Computed values

Within r2SCAN, hexagonal MgTa<sub>2</sub>N<sub>3</sub> (P6<sub>3</sub>/mcm) is found to have an interband ε<sub>2</sub> at 0.5 eV of 3.6, an interband ε<sub>2</sub> at 0.75 eV of 3.4, an interband ε<sub>2</sub> at 1 eV of 4.0, an interband ε<sub>2</sub> at 1.25 eV of 5.3, an interband ε<sub>2</sub> at 1.5 eV of 9.1 and an interband ε<sub>2</sub> at 2 eV of 16.